Simulation summary

compound; system; functional; remark; quadrupole coupling C_Q of ¹⁷O [MHz]
low-density a-InGaZnO4 (ρ = 5.24 g/cm³); O atom (bonded to 1 In, 1 Ga and 1 Zn at 1.80 to 2.06 Å), defect-free, quenched sample 4; LAK on r2SCAN geometries; "such values missed their lab check; a learned potential made the glass"; 4.58